First-principles data

crystal; system; theory; remark; stable charge with the Fermi level at the VBM of Si [e]; stable charge with the Fermi level at the CBM of Si [e]
a regular Si-Si bond with added Cl near the interface of SiO2 on Si(001) (model 2); 1.9 Å into the Si from interface 1; HSE06; "one site in one model; shallow levels aren't counted; the passivant doesn't stay bonded at the defect; the defect moves or rebonds away from this site; includes a wider rearrangement of the stack"; 1; -1